When one tungsten adatom on a 1×1 commensurate molybdenum overlayer two atomic layers thick on Ta(110) is calculated with r²SCAN+rVV10 (remark: the added element's arrangement is assumed), the nearest Mo neighbor distance at the minimum-energy binding site is 2.42 Å, the vertical distance above the outermost atom of the clean surface, at the minimum-energy site is 1.34 Å, the Bader charge at the lowest-energy site is -0.34 e and the absolute value of the Hirshfeld-projected spin moment on the adatom, most stable site is 0.00 Bohr magnetons.
When the Au-Ge pair (AuSi–GeSi) in diamond cubic elemental silicon in #227 (charge 0, spin 3/2, about C3v symmetry, nucleus: Au with 3 Si at 2.42 Å and 1 Ge at 2.52 Å, part of the defect and with the most spin) is calculated with DD-PBE0 on HSE06 geometries (remark: transition-metal guests' couplings missed their lab check; the ground state is unsure; the orbital term is left out, and may be large), the A_iso(¹⁹⁷Au) is -30.4 MHz and the gold-197 anisotropic hf parameter b (A∥ = a + 2b) is -0.70 MHz.
We ran LC-ωPBE-D3(BJ)/SMD//B3LYP-D4 on Si-Si bond oxidation in an aqueous medium with HO2⁻ as the oxidant (silicon represented by a SiF3-SiH2SiH3 cluster) (3 additional explicit waters, etchant concentration 1 mol L⁻¹, via a stepwise oxidation mechanism, not the lowest route located) (remark: this method missed its lab check; rough, as a constrained structure stands in for a saddle) and found that its activation free energy at 25 °C (largest rise from the reactants or any earlier minimum) is 62.2 kJ mol⁻¹.
When an In atom (bonded to 5 O; 2.84 Å from the defect) at an O vacancy (charge 0; the missing O was bonded to 3 In and 1 Zn; nearest metals Zn at 1.7 Å, In at 2.0 Å, In at 2.2 Å, In at 2.8 Å and Zn at 3.0 Å) in amorphous In-Ga-Zn-O (In:Ga:Zn = 5:1:3) is calculated with HSE06 on r²SCAN geometries (remark: such values missed their lab check, which had only other elements; a learned potential made the glass; it may ionize in a larger cell), the ¹¹⁵In nuclear quadrupole coupling constant (C_Q) is -326 MHz.
When the Ta-Y pair (TaHf–YHf) in ferroelectric orthorhombic hafnium dioxide (charge +1, spin 1/2, about C1 symmetry, nucleus: Y with 8 O at 2.18 to 3.04 Å, part of the defect, 2.37 Å from the atom with the most spin) is calculated with DD-PBE0 on HSE06 geometries (remark: the electron may be partly the host's own; the isotropic part lacks core polarization), the isotropic HFCC of ⁸⁹Y is 1.49 MHz and the ⁸⁹Y uniaxial hyperfine constant (A∥ − a_iso)/2 is -0.52 MHz.
We ran rev-vdW-DF2 on the reaction SiH3* → SiH2* + H* on Si-terminated IrSi(011) (axes b < a < c) precovered with 15.3 Si per nm² (1.57 nm² cell) (remark: the layer is metastable) and found that its dTS(Si-H), breaking bond is 1.90 Å, its imaginary frequency of the transition state (magnitude, rigid slab) is 537 1/cm, its net QTAIM charge on the adsorbate in the transition state is -0.32 e and its change in forward activation energy on including zero-point energy is -0.10 eV.
We ran detailed balance with unit sticking on optB88-vdW//rev-vdW-DF2 on Al(CH3CH(CH2)CH3)2(iPr-amd) adsorbed on Al-terminated Ni2Al3(10-11) (iPr-amd: N,N'-diisopropylacetamidinate) (remark: the same calculation in rev-vdW-DF2 missed its lab check on binding energies; some starts fell apart, so it may be short-lived) and found that its log₁₀ of the desorption rate coefficient in s⁻¹ at 200 °C is 2.7, its log₁₀ of the desorption rate coefficient in s⁻¹ at 300 °C is 6.1 and its log₁₀ of the desorption rate coefficient in s⁻¹ at 400 °C is 8.4.
We ran PBEsol ΔSCF on HSE06 geometries on a Si atom (bonded to 1 O at 1.65 Å and 3 Si at 2.37 to 2.49 Å; 1.3 Å from the defect's centre; 0.4 Å into the Si from the Si/SiO2 interface at the channel's upper face) at an O vacancy (charge 0; 0.1 Å into the amorphous SiO2 from the Si/SiO2 interface at the channel's upper face) in a stack of HfO2/SiO2/Si(001) (remark: atoms' shifts narrowly missed their lab check; one small model of the interface; the frozen core made Si's shifts 12% too large in test molecules) and found that its ΔEB(Si 2p) relative to the same atom in the defect-free system is -0.56 eV, its initial-state contribution to the Si 2p core-level shift relative to the same atom without the defect is -0.15 eV and its Si 2p chemical shift due to final-state effects, relative to the same atom in the defect-free system is -0.41 eV.
When the reaction Ti(N(CH3)2)2Cl2* → Ti(CH3NCH2)(N(CH3)2)Cl2* + H* on Si-terminated C54-TiSi2(111) precovered with 17.6 Ti per nm² (1.36 nm² cell) is calculated with rev-vdW-DF2, the dTS(C-H), breaking bond is 1.33 Å, the imaginary frequency of the transition state (magnitude, rigid slab) is 860 1/cm, the net QTAIM charge on the adsorbate in the transition state is -2.40 e and the change in forward activation energy on including zero-point energy is -0.14 eV.
We ran DFT-HSE06 on In on Hf's site near the interface of amorphous HfO2 on amorphous In3GaZn2O8 (0.7 Å into the amorphous HfO2 from interface 2, at a site bonded to 8 O) (remark: one site in one model; a metastable level; includes a wider rearrangement of the stack; involves a charge at which the stack's own anions bond to each other; this method missed its lab check) and found that its thermodynamic charge-state transition energy (+1/0) measured from the valence band top of amorphous In3GaZn2O8 is 1.21 eV, its E_CBM(a-In3GaZn2O8) − ε(+1/0) is 1.05 eV, its thermodynamic charge-state transition energy (+1/0) measured from the valence band top of amorphous HfO2 is 1.17 eV and its E_CBM(a-HfO2) − ε(+1/0) is 4.38 eV.
We ran DFT-r2SCAN on Fe on Al's site at the Al core of the 90° Shockley partial in AlAs in F-43m (Burgers vector 1/6⟨112⟩, line along ⟨110⟩, glide plane (111), core structure: glide set, with the double-period reconstruction, one defect per 16.1 Å of line) (remark: not checked against measurements) and found that its (0/-1) transition level above the bulk valence band maximum for the defect in bulk material is 0.98 eV.
We ran DD-PBE0 on HSE06 geometries on the As-vacancy pair (AsGe–VGe) in tetragonal germanium oxide (charge -2, spin 1/2, about C1 symmetry, nucleus: O with 2 Ge at 1.77 Å, 2.78 Å from the atom with the most spin) and found that its Fermi contact hyperfine coupling a_iso of ¹⁷O is -5.69 MHz, its axial component of the ¹⁷O hyperfine tensor, (A∥ − A_iso)/2 is -2.69 MHz and its local spin population from Voronoi analysis is 0.014 electrons.